## α-cristobalite SiO₂(101) with a single-silanol density of 4.9 nm⁻², band of the O-H stretch of hydrogen-bonded OH bonded to Hf and Si (one mode per cell) at the reacting site before the step O-HfBr3* + NH3 → O-HfBr2(NH2)* + HBr (earlier: HfBr4 binds at O-H and loses Br as HBr), lateral cell size 1.6 nm²
HSE06-D3(BJ) results
bond length averaged over the stretching bonds: 0.972 Å